Calculated properties

r2SCAN run on zinc-blende AlP (space group F-43m), Sn on P's site, charge -1 finished: tin–aluminum distance for the 4 closest aluminum neighbors = 2.53 Å, Sn–Al bond-stretching stiffness for each of the 4 Al atoms closest to Sn = 8.0 eV/Å²